Simulation summary

Task: estimate the PBEsol result for tetragonal Sc5ZrAu4 (space group P4/mmm).
Answer: elastic tensor component C33 132.6 GPa, elastic tensor component C44 57.69 GPa, polycrystalline Poisson's ratio ν (Hill average) 0.316, polycrystalline longitudinal elastic wave velocity vl 4.136 km s⁻¹, speed of sound (shear waves, polycrystal) 2.143 km s⁻¹ and Debye temperature from elastic constants 264.8 K

Task: estimate the PBEsol result for tetragonal V5MoMn4 (space group P4/mmm).
Answer: elastic tensor component C33 463.9 GPa, elastic tensor component C44 68.06 GPa, polycrystalline Poisson's ratio ν (Hill average) 0.331, polycrystalline longitudinal elastic wave velocity vl 7.009 km s⁻¹, speed of sound (shear waves, polycrystal) 3.525 km s⁻¹ and Debye temperature from elastic constants 514.4 K

Q: What does PBEsol give for Ta8Rh (space group I4/mmm)?
A: The elastic tensor component C33 is 299.2 GPa, the elastic tensor component C44 is 75.78 GPa, the polycrystalline Poisson's ratio ν (Hill average) is 0.344, the polycrystalline longitudinal elastic wave velocity vl is 4.393 km s⁻¹, the speed of sound (shear waves, polycrystal) is 2.144 km s⁻¹ and the Debye temperature from elastic constants is 278.3 K.

Task: estimate the PBEsol result for tetragonal Li2TlAsS4 (space group I-42m).
Answer: elastic tensor component C33 33.62 GPa, elastic tensor component C44 11.66 GPa, polycrystalline Poisson's ratio ν (Hill average) 0.301, polycrystalline longitudinal elastic wave velocity vl 3.510 km s⁻¹, speed of sound (shear waves, polycrystal) 1.874 km s⁻¹ and Debye temperature from elastic constants 223.6 K

Q: What does PBEsol give for rhombohedral Sc4Pd2AuGa (space group R-3m)?
A: The elastic tensor component C33 is 173.5 GPa, the elastic tensor component C44 is 36.11 GPa, the polycrystalline Poisson's ratio ν (Hill average) is 0.345, the polycrystalline longitudinal elastic wave velocity vl is 4.645 km s⁻¹, the speed of sound (shear waves, polycrystal) is 2.261 km s⁻¹ and the Debye temperature from elastic constants is 288.2 K.

Task: estimate the PBEsol result for hexagonal Zr5AgSn3 (space group P63/mcm).
Answer: elastic tensor component C33 219.9 GPa, elastic tensor component C44 50.98 GPa and polycrystalline Poisson's ratio ν (Hill average) 0.280

Q: What does rVV10 give for HgB2C8N8 (space group P-3m1)?
A: The elastic tensor component C33 is 31.69 GPa, the elastic tensor component C44 is 4.93 GPa and the polycrystalline Poisson's ratio ν (Hill average) is 0.356.

Task: estimate the PBEsol result for hexagonal Ti6MnP2 (space group P-62m).
Answer: elastic tensor component C33 214.2 GPa, elastic tensor component C44 87.01 GPa, polycrystalline Poisson's ratio ν (Hill average) 0.302, polycrystalline longitudinal elastic wave velocity vl 7.056 km s⁻¹, speed of sound (shear waves, polycrystal) 3.758 km s⁻¹ and Debye temperature from elastic constants 514.5 K

Q: What does r2SCAN give for tetragonal Ag4Pt5 (space group I4/mmm)?
A: The elastic tensor component C33 is 228.2 GPa, the elastic tensor component C44 is 68.57 GPa, the polycrystalline Poisson's ratio ν (Hill average) is 0.369, the polycrystalline longitudinal elastic wave velocity vl is 3.906 km s⁻¹, the speed of sound (shear waves, polycrystal) is 1.781 km s⁻¹ and the Debye temperature from elastic constants is 237.0 K.

Task: estimate the PBEsol result for tetragonal Ti2RuSi2 (space group P4/mbm).
Answer: elastic tensor component C33 228.5 GPa, elastic tensor component C44 124.6 GPa, polycrystalline Poisson's ratio ν (Hill average) 0.258, polycrystalline longitudinal elastic wave velocity vl 7.478 km s⁻¹, speed of sound (shear waves, polycrystal) 4.271 km s⁻¹ and Debye temperature from elastic constants 582.3 K

Task: estimate the r2SCAN result for Hf2NbB6 (space group P6/mmm).
Answer: elastic tensor component C33 439.2 GPa, elastic tensor component C44 253.2 GPa, polycrystalline Poisson's ratio ν (Hill average) 0.167, polycrystalline longitudinal elastic wave velocity vl 7.694 km s⁻¹, speed of sound (shear waves, polycrystal) 4.864 km s⁻¹ and Debye temperature from elastic constants 748.9 K

Task: estimate the r2SCAN result for HfTaSi (space group P4/mbm).
Answer: elastic tensor component C33 317.8 GPa, elastic tensor component C44 155.8 GPa, polycrystalline Poisson's ratio ν (Hill average) 0.212, polycrystalline longitudinal elastic wave velocity vl 5.324 km s⁻¹, speed of sound (shear waves, polycrystal) 3.217 km s⁻¹ and Debye temperature from elastic constants 410.8 K

Task: estimate the PBEsol result for tetragonal CdBeHg2Te4 (space group I-42m).
Answer: elastic tensor component C33 59.07 GPa, elastic tensor component C44 25.07 GPa, highest Γ-point phonon frequency of the simulation cell 425.3 cm⁻¹, CdHg3Te4–CdBe3Te4 mixing energy (I-42m endmembers as reference) 5.037 meV atom⁻¹, polycrystalline Poisson's ratio ν (Hill average) 0.325 and polycrystalline longitudinal elastic wave velocity vl 3.176 km s⁻¹

Q: What does PBEsol give for rhombohedral Cs2K2ZnSb2 (space group R-3m)?
A: The elastic tensor component C33 is 32.08 GPa, the elastic tensor component C44 is 3.95 GPa, the polycrystalline Poisson's ratio ν (Hill average) is 0.276, the polycrystalline longitudinal elastic wave velocity vl is 2.432 km s⁻¹, the speed of sound (shear waves, polycrystal) is 1.352 km s⁻¹ and the Debye temperature from elastic constants is 125.4 K.

Q: What does PBEsol give for tetragonal Fe5WSi4 (space group P4/mmm)?
A: The elastic tensor component C33 is 474.2 GPa, the elastic tensor component C44 is 144.6 GPa, the polycrystalline Poisson's ratio ν (Hill average) is 0.272, the polycrystalline longitudinal elastic wave velocity vl is 7.267 km s⁻¹, the speed of sound (shear waves, polycrystal) is 4.068 km s⁻¹ and the Debye temperature from elastic constants is 612.3 K.

Task: estimate the rVV10 result for trigonal Sc2CF2 (space group P-3m1).
Answer: elastic tensor component C33 57.73 GPa, elastic tensor component C44 65.10 GPa and polycrystalline Poisson's ratio ν (Hill average) 0.207

Q: What does PBEsol give for tetragonal TaZn8 (space group I4/mmm)?
A: The elastic tensor component C33 is 171.4 GPa, the elastic tensor component C44 is 61.19 GPa, the polycrystalline Poisson's ratio ν (Hill average) is 0.313, the polycrystalline longitudinal elastic wave velocity vl is 4.436 km s⁻¹, the speed of sound (shear waves, polycrystal) is 2.313 km s⁻¹ and the Debye temperature from elastic constants is 318.1 K.

Q: What does PBEsol give for trigonal Mg3RhAg2 (space group P-3m1)?
A: The elastic tensor component C33 is 163.7 GPa, the elastic tensor component C44 is 33.28 GPa, the polycrystalline Poisson's ratio ν (Hill average) is 0.311, the polycrystalline longitudinal elastic wave velocity vl is 4.612 km s⁻¹, the speed of sound (shear waves, polycrystal) is 2.415 km s⁻¹ and the Debye temperature from elastic constants is 316.0 K.

Task: estimate the PBEsol result for V4MoPt5 (space group P4/mmm).
Answer: elastic tensor component C33 463.8 GPa, elastic tensor component C44 183.1 GPa, polycrystalline Poisson's ratio ν (Hill average) 0.260, polycrystalline longitudinal elastic wave velocity vl 5.677 km s⁻¹, speed of sound (shear waves, polycrystal) 3.232 km s⁻¹ and Debye temperature from elastic constants 443.8 K

Q: What does PBEsol give for trigonal Sn2Ge3C (space group P3m1)?
A: The elastic tensor component C33 is 155.4 GPa, the elastic tensor component C44 is 34.76 GPa, the polycrystalline Poisson's ratio ν (Hill average) is 0.273, the theoretical Vickers hardness (Hv, empirical model) is 5.705 GPa, the polycrystalline longitudinal elastic wave velocity vl is 4.562 km s⁻¹ and the speed of sound (shear waves, polycrystal) is 2.550 km s⁻¹.

Task: estimate the PBEsol result for LaCu3Ge2 (space group P63/mmc).
Answer: elastic tensor component C33 158.2 GPa, elastic tensor component C44 45.64 GPa, polycrystalline Poisson's ratio ν (Hill average) 0.341, polycrystalline longitudinal elastic wave velocity vl 4.513 km s⁻¹, speed of sound (shear waves, polycrystal) 2.215 km s⁻¹ and Debye temperature from elastic constants 289.2 K

Q: What does HSE06 give for rhombohedral Nb3Mo3AgAl (space group R3)?
A: The elastic tensor component C33 is 289.5 GPa, the elastic tensor component C44 is 92.79 GPa and the polycrystalline Poisson's ratio ν (Hill average) is 0.337.

Q: What does PBEsol give for trigonal Ni3Cu2Al (space group P-3m1)?
A: The elastic tensor component C33 is 352.9 GPa, the elastic tensor component C44 is 68.53 GPa, the polycrystalline Poisson's ratio ν (Hill average) is 0.314, the polycrystalline longitudinal elastic wave velocity vl is 6.017 km s⁻¹, the speed of sound (shear waves, polycrystal) is 3.132 km s⁻¹ and the Debye temperature from elastic constants is 468.4 K.

Task: estimate the HSE06 result for rhombohedral Ba8Pt3S (space group R-3m).
Answer: elastic tensor component C33 20.75 GPa, elastic tensor component C44 3.39 GPa and polycrystalline Poisson's ratio ν (Hill average) 0.313